Task: estimate the PBEsol result for the neutral point defect Bi_Sc (next to 1 As, 2 Bi and 3 Sb) in Sc₄AsSb₂Bi (P2/m, #10) (32 atoms per supercell, pure elements as reference).
Answer: E_f 3.34 eV

Q: What does PBEsol give for a neutral Ba vacancy in BaPd2SnSb (P4/nmm) (30-atom cell, from the pure elements)?
A: The E_f is 3.89 eV.